First-principles data

HfNb4Mo (P-3m1) by DFT-r2SCAN => calculated density 9.90 g/cm3, decomposition energy ΔE$_{d}$ (compound minus competing phases) 82 meV/atom, density of states at the Fermi level 1.39 per eV per atom